{"formula": "ScCuSe2(11-20) surface", "sg": "P3m1", "case": "film 3.9 angstroms in thickness", "xc": "r²SCAN+SOC", "calculated electronic band gap [eV]": 1.6}
{"formula": "GaAl5PAs5", "sg": "Pmm2", "case": "Ge(P) center, substituted fraction x = 1/4", "xc": "r²SCAN+rVV10", "calculated largest energy gap near the Fermi level [eV]": 1.378, "calculated ε(lowest unoccupied) − ε(highest occupied) [eV]": 0.000}
{"formula": "NaCu3ZrTe2S2", "sg": "Cmm2", "xc": "LMBJ", "orientationally averaged effective hole mass (harmonic average) [m0]": 0.699}
{"formula": "In3Te4", "sg": "P-43m", "case": "Pb substituting for In, 1 in 12", "xc": "r²SCAN+D3(BJ)", "remark": "doubtful: it includes the strain energy of another functional's geometry", "substitution energy [eV]": -0.2}
{"formula": "U2RhC2", "sg": "I4/mmm", "case": "Si(C) center, substituted fraction x = 1/10", "xc": "PBEsol+SOC", "remark": "doubtful", "DOS within ~0.4 eV of E_F [states/eV per atom]": 1.784, "total spin magnetic moment of the cell [Bohr magnetons]": 5.089, "highest spin magnetic moment among all atomic sites [Bohr magnetons]": 0.996, "largest magnitude of the atomic orbital moment μ_L [Bohr magnetons]": 0.999}
{"formula": "Ta4WRu", "sg": "P4/mmm", "xc": "r²SCAN", "ΔH_f [eV/atom]": -0.3}
{"formula": "GeSi4C4Sn", "sg": "Cm", "case": "Al(Ge) center, substituted fraction x = 1/5", "xc": "DFT-LDA", "DOS within ~0.4 eV of E_F [states/eV per atom]": 0.096}
{"formula": "Zr3AlSe", "sg": "Cmcm", "xc": "DFT-LDA", "remark": "doubtful: it includes the strain energy of another functional's geometry", "ΔH_f [eV/atom]": -0.7}
{"formula": "CaLaSe2", "sg": "I41/amd", "case": "neutral V(Se) center, supercell size: 32 atoms, reference: pure elements", "xc": "DFT-LDA", "remark": "doubtful: it includes the strain energy of another functional's geometry", "energy of formation [eV]": 4.8}
{"formula": "YRuCo2Ga4", "sg": "R-3m", "case": "Sn(Ga) center (13-fold site), substituted fraction x = 1/16", "xc": "GGA-PBEsol", "substitution energy [eV]": 0.7}
{"formula": "RhCu", "sg": "I41/amd", "case": "(100) surface, 11.1 Å film", "xc": "HSE", "E_vac − E_F [eV]": 5.1}
{"formula": "Fr2Na3Br5", "sg": "C2/m", "xc": "GGA-PBEsol", "G_Hill [GPa]": 7.29, "Young's modulus (Voigt–Reuss–Hill average) [GPa]": 18.99, "Poisson's ratio (Voigt–Reuss–Hill average)": 0.302, "v_L (polycrystal) [km/s]": 2.437, "transverse sound velocity v_t of the polycrystalline aggregate [km/s]": 1.298}